Calculated properties

hybrid DFT (HSE06) gives In2Ga2AlAs5 [R3m] (43% unlike-species pairs, R3m ordering) a computed E_gap of 0.8 eV.

DFT-PBE gives TaW2N3 [R32] ((0001)-plane biaxial strain: +3%) a near-Fermi-level density of states (DOS, window half-width ≈ 0.2 eV) of 0.496 states/eV per atom, an energy difference ΔE with respect to the unstrained lattice of 37.06 meV per atom and an average of the two in-plane principal stresses (tension taken as positive) of 17.66 GPa.

DFT-PBE predicts that hcp Tl has a ρλ figure of merit for basal-plane transport of 13.50 10⁻¹⁶ Ω m², a product of resistivity and electron mean free path along the c direction of 9.080 10⁻¹⁶ Ω m², a Poisson's ratio ν_H in the Hill approximation of 0.411, a polycrystalline longitudinal sound velocity of 1.765 km/s, a shear sound speed (polycrystalline) of 0.686 km/s and a θ_D from elastic constants of 73.67 K. Measurements on Tl (P63/mmc) find a Poisson's ratio of 0.45 (α-Tl, hcp), a longitudinal speed of sound of 1630 m/s (hcp), a transverse speed of sound of 480 m/s and a Debye temperature of 78.5 K (calorimetric, low-temperature limit).

DFT (LDA) predicts that AlGaSb2 [P-4m2] has a computed E_gap of 0.5 eV.

DFT (r2SCAN) gives Ge3Si3N8 [Pm] (-0.75% biaxial strain in the (001) plane) a conduction-band effective mass of 0.37 m0.

MACE-MPA-0 (machine-learned potential) gives PbFe2SnO6 [P4/mmm] (remark: without LO-TO splitting) a highest Γ-point phonon frequency of 544 cm⁻¹.

HSE06@PBE gives HfGeO4 [I4_1/a] a computed lowest direct band-gap energy E_dir of 5.984 eV.

DFT-PBEsol gives Ta2VTiSi4 [Pmm2] a V/N of 15 Å³ per atom.

DFT (r2SCAN) gives CdSiAs2 [I-42d] (at the lattice parameters of ZnSiAs2) a harmonic mean of the directional hole effective masses of 0.212 m0.

LDA (VWN) gives W3TaSi5 [Cm] a near-Fermi-level density of states (DOS, window half-width ≈ 0.2 eV) of 0.379 states/eV per atom.

MACE-MPA-0 (machine-learned potential) predicts that Mn3Cu3SbP2 [P-6] (remark: not the ground state) has a C44 of 25.02 GPa.

DFT-PBEsol predicts that Si3As4 [P31c] (-2.4% biaxial strain in the (0001) plane) has a V/N of 22 Å³ per atom.